Q: What does r2SCAN give for Fr₂NbSeI₃Cl₂ (space group Cm, #8) (remark: doubtful)?
A: The direction-averaged optical dielectric constant is 4.007 and the zero-frequency electronic refractive index (directional average) is 2.002.

Q: What does PBEsol give for SrCaSn₂Te₄ (space group P2/m, #10) (remark: doubtful)?
A: The direction-averaged optical dielectric constant is 12.12 and the zero-frequency electronic refractive index (directional average) is 3.482.

Task: estimate the r2SCAN result for LaYLuAlO6 (space group R3).
Answer: direction-averaged optical dielectric constant 4.200, zero-frequency electronic refractive index (directional average) 2.049 and signed birefringence (nε − nω) -0.103

Q: What does r2SCAN+D3(BJ) give for In₂Al₂GaP₄As (space group Imm2, #44)?
A: The direction-averaged optical dielectric constant is 8.887 and the zero-frequency electronic refractive index (directional average) is 2.981.

Task: estimate the PBEsol result for Au2CaSnSe2Te2 (space group C2) (remark: doubtful).
Answer: direction-averaged optical dielectric constant 11.52 and zero-frequency electronic refractive index (directional average) 3.394

Q: What does r2SCAN give for SrCa₂PbTe₂Se₂ (space group P2/m, #10)?
A: The direction-averaged optical dielectric constant is 6.698 and the zero-frequency electronic refractive index (directional average) is 2.588.

Task: estimate the r2SCAN result for NaLiBF₅ (space group C2/c, #15).
Answer: direction-averaged optical dielectric constant 1.770 and zero-frequency electronic refractive index (directional average) 1.330

Q: What does PBEsol give for Al₅As₄Sb (space group I4̄m2, #119) (remark: doubtful)?
A: The direction-averaged optical dielectric constant is 10.13 and the zero-frequency electronic refractive index (directional average) is 3.183.

Q: What does LDA give for RhAsTe (space group P2₁3, #198) (remark: doubtful)?
A: The direction-averaged optical dielectric constant is 24.36 and the zero-frequency electronic refractive index (directional average) is 4.936.

Q: What does AK13 give for RbLiI₂ (space group Immm, #71)?
A: The direction-averaged optical dielectric constant is 2.553 and the zero-frequency electronic refractive index (directional average) is 1.598.

Q: What does LDA give for TaNO (space group I41md) (-1.5% biaxial strain in the (001) plane)?
A: The direction-averaged optical dielectric constant is 7.600, the zero-frequency electronic refractive index (directional average) is 2.757 and the signed birefringence (nε − nω) is -0.110.

Task: estimate the r2SCAN+D3(BJ) result for ScTaO4 (space group C2/m).
Answer: direction-averaged optical dielectric constant 4.054 and zero-frequency electronic refractive index (directional average) 2.014